Compound	Method	Remark	Minimum activation energy for surface diffusion by hopping [eV]
a single Al adatom on monolayer WSe2	r2SCAN+rVV10	this method missed its lab check on barriers; the program warned about an electronic state	0.169
a single Cr adatom on TiN(111), with a full layer of O in the places of the next N	r2SCAN+rVV10	this method missed its lab check on barriers; an idealized termination	0.171